Simulation summary

HSE run on ZrTeS4, Sb substituting for S (next to 2 Te and 1 Zr) in a sheet, 1 in 48 (remark: doubtful: the cells may differ in a second way, such as a distortion that only some of them made, so their differences needn't come from the stated change) finished: ionization energy = 6.48 eV
LDA run on Cs2AgAuTe2(11-20) surface (P-6m2, No. 187), 9.5 Å thick layer finished: ionization energy = 4.21 eV
BEEF-vdW run on Ga5PAs2Sb2 (Cm), (010) surface, 8.2 Å film finished: ionization energy = 5.08 eV
GGA-PBEsol run on Al2TeSe4(100) surface (I4/m, No. 87), 11.2 Å thick layer finished: ionization energy = 5.66 eV
HSEsol run on alpha-As, nanosheet, 1-layer slab finished: ionization energy = 5.94 eV
HSE run on MgAc2O4(100) surface (I4/mmm, No. 139), 9.8 Å thick layer finished: ionization energy = 4.50 eV
HSEsol run on Li2ZrO3(100) surface (Cmmm, No. 65), 8.4 Å thick layer finished: ionization energy = 6.74 eV
GGA-PBEsol run on SrSnS2 (P21/m), (010) surface, 10.4 Å film finished: ionization energy = 3.83 eV
GGA-PBEsol run on RbK2NbO4 (I-42m), (100) surface, 5.9 Å film finished: ionization energy = 4.46 eV
WC run on ZrSe2Cl2, F substituting for Cl in a sheet, 25% F finished: ionization energy = 5.80 eV
r²SCAN run on Rb2CuAuCl2Br4(100) surface (I4/mmm, No. 139), 7.4 Å thick layer finished: ionization energy = 6.27 eV
HSE run on InGaTe2, nanosheet (remark: doubtful) finished: ionization energy = 5.86 eV
GGA-PBEsol run on CsTiSeS2(100) surface (P-1, No. 2), 21.5 Å thick layer finished: ionization energy = 5.09 eV
HISS run on Al2CS(110) surface (I-42d, No. 122), 8.9 Å thick layer finished: ionization energy = 5.81 eV
TASK run on SrAl2Te4(101) surface (P4/nbm, No. 125), 7.7 Å thick layer finished: ionization energy = 5.58 eV
r²SCAN run on SnHgS2(11-20) surface (R-3m, No. 166), 5.4 Å thick layer finished: ionization energy = 5.58 eV
HSE12 run on CsAuF6(11-20) surface (R-3m, No. 166), 8.1 Å thick layer finished: ionization energy = 11.04 eV
HISS run on Zn3SSe2 (Cc), (010) surface, 17.6 Å film finished: ionization energy = 6.72 eV
TASK run on CaAgSb (Pnma), (010) surface, 9.1 Å film finished: ionization energy = 3.40 eV
GGA-PBEsol run on CdInSbSe(11-20) surface (R3m, No. 160), 9.0 Å thick layer finished: ionization energy = 5.08 eV
HSE run on SrCa3Ge2(110) surface (Pmc21, No. 26), 8.5 Å thick layer finished: ionization energy = 2.56 eV
r2SCAN+D3(BJ)-ATM run on MgCdS2 (R3m), (11-20) surface, 6.1 Å film finished: ionization energy = 6.23 eV
r²SCAN run on Ag2SeO4(001) surface (Fddd, No. 70), 9.4 Å thick layer finished: ionization energy = 6.58 eV
optB86b-vdW run on RhSbS3, sheet finished: ionization energy = 5.20 eV
HSE run on CdHg2SSe2(100) surface (Cmc21, No. 36), 6.4 Å thick layer finished: ionization energy = 6.37 eV
LDA run on Hf3Zr2S4Se6 (Cm), sheet, 2 layers finished: ionization energy = 5.93 eV
GGA-PBEsol run on CaNb2O6(010) surface (C2/m, No. 12), 3.8 Å thick layer finished: ionization energy = 7.22 eV
optPBE-vdW run on GaAl3P3As, slab cut parallel to the (11-20) plane, about 10 Å thick, orientation given in the ordered crystal's axes, with antimony in place of the outermost arsenic finished: ionization energy = 5.62 eV
GGA-PBEsol run on In2Ga3PAs4(010) surface (Imm2, No. 44), 10.2 Å thick layer finished: ionization energy = 4.94 eV
HISS+SOC run on Cd2SnBr6 (C2/m, No. 12), nanosheet, 2-layer finished: ionization energy = 7.14 eV
r2SCAN+rVV10 run on MnPt3O8, chromium substitutional on platinum in a sheet, 1 out of 9 finished: ionization energy = 7.45 eV
r2SCAN+rVV10 run on HfNiGe(110) surface (F-43m, No. 216), 12.3 Å thick layer finished: ionization energy = 4.23 eV